## ZnIn2SiO6 [R-3], Sn_Si, 1-in-4 replacement
DFT (PBEsol) results
substitution energy: 3.7 eV

## Sr2Ag2In [C2/c], (100) facet, 10.3 Å thick layer
HSE06 hybrid DFT results
remark: doubtful: it includes the strain energy of another functional's geometry
surface energy: 0.5 J/m2

## BaSrSbI [R3m], (11-20) facet, 4.9 Å thick layer
MS1 results
ionization energy: 3.6 eV

## Li7TaO6 [R3], Si_Li (site 3 of 3), 3.57% Si-doped
DFT-LDA results
remark: doubtful: differences from other cells or methods may come from unequal k-meshes, smearings or other settings
largest spin moment on one atom: 0.537 μB

## Sc3CuZn3Si2 [P-62m], (10-10) facet, 5.5 Å thick layer
r2SCAN meta-GGA results
surface energy: 1.8 J/m2

## rock-salt CrN [Fm-3m], (001) facet, 4.1 Å thick layer
PBEsol+SOC results
remark: not the ground state
largest orbital moment on one atom, in size: 0.023 μB

## AgCu2I2Br2 [Cmm2]
r2SCAN meta-GGA results
volume: 30 Å³/atom

## Ga3NPSb [Cm], (010) facet, 5.6 Å thick layer
r2SCAN meta-GGA results
mean distance to the nearest neighbour: 2.113 Å
distance between the film's outermost nuclei: 4.777 Å
shortest distance between two atoms: 1.861 Å